Simulation summary

DFT-HSE06 gives Cd2Ta2O7 [C2/m] a calculated E_g of 4.8 eV. Experimentally, Cd2Ta2O7 (Fd-3m) has a band gap of 3.35 eV. DFT-HSE06 gives Ge3C5 [Cm, monoclinic] a calculated E_g of 1.9 eV. DFT-PBEsol predicts that As substituting for Ge in CaPtGe [P31m] (1 in 9) has a near-Fermi-level density of states (DOS, window half-width ≈ 0.4 eV) of 0.447 states/eV per atom. DFT-HSE06 predicts that germanium substituting for oxygen (Ge_{O}) (4-fold site) in pyrochlore-type In2Si2O7 (1 in 28) has a substitution energy of 9.1 eV. MACE-MPA-0 (machine-learned potential) gives LaSc2Al3 [P4/mmm] (remark: without LO-TO splitting) a highest Γ-point phonon frequency of 262 cm⁻¹. DFT-r2SCAN gives Y substituting for Hf (12-fold site) in Hf5Te4 [I4/m] (10% Y) a near-Fermi-level density of states (DOS, window half-width ≈ 0.4 eV) of 0.588 states/eV per atom. DFT-r2SCAN predicts that ZrSe [I4_1md, tetragonal] has a unit cell dimension a of 3.593 Å, a unit cell dimension c of 12.49 Å, a density ρ of 7.014 g/cc, an average nearest-neighbor distance of 2.744 Å and a Se–neighbour distance averaged over the 6 closest atoms of 2.747 Å. DFT-r2SCAN gives tin substituting for iron (Sn_{Fe}) (next to 8 Fe) in Fe11Si5 [Pm-3m, cubic] (4.55% Sn) a near-Fermi-level density of states (DOS, window half-width ≈ 0.4 eV) of 0.602 states/eV per atom, a spin polarization near the Fermi level of 22.61 %, a total spin moment per cell of 21.21 μ_B and a max. atomic spin moment m_s of 2.920 μ_B. DFT-PBEsol predicts that In2SbTe [P4/mmm, tetragonal] has a single-crystal elastic constant C13 of 26.12 GPa, a single-crystal elastic constant C33 of 111.6 GPa, a single-crystal elastic constant C44 of 18.82 GPa, a ν_VRH of 0.306, a longitudinal wave velocity of the polycrystalline aggregate of 3.482 km/s and a S-wave velocity of the polycrystalline material of 1.842 km/s. DFT-r2SCAN gives Y3Pt2Ni [P4/mmm, tetragonal] (remark: doubtful: the k-mesh, or the interpolation on it, may be too coarse) a unit cell dimension c of 10.35 Å. DFT-r2SCAN predicts that Cs2PbCl2At2 [I4/mmm] has an E_f of -1.7 eV per atom. DFT-PBEsol predicts that a neutral Cu interstitial in HfSn3O8 [P2] (24-atom cell, from the pure elements) has an energy of formation of 3.7 eV.